Calculated properties

hybrid DFT (HSE06) gives VTi2Si3C6 (P3m1, #156) (under 2 GPa pressure) a theoretical band gap of 0.00 eV.
vdW-DF predicts that BaPbMnO4 (I4mm) has a theoretical band gap of 0.20 eV.
rev-vdW-DF2 gives Pb4S3Se (Amm2, #38) a theoretical band gap of 0.94 eV.
hybrid DFT (HSE06) predicts that In3GaNAs3 (R3m, #160) has a theoretical band gap of 0.00 eV.
rVV10 gives SiC (P3m1) a theoretical band gap of 1.96 eV. In experiments on SiC (2H, P63mc), the band gap is 3.2 eV.
DFT (r2SCAN) predicts that Cu4ZnHgGe2S2Se6 (Cm, #8) ((001) plane strained biaxially by +3%) has a theoretical band gap of 0.00 eV.
TASK gives SnAt2 (R-3m, #166) (lattice parameters set to PbAt2 values) a theoretical band gap of 2.15 eV.
DFT (r2SCAN) gives Cu4Zn2SnGeSe8 (C2) a theoretical band gap of 0.15 eV.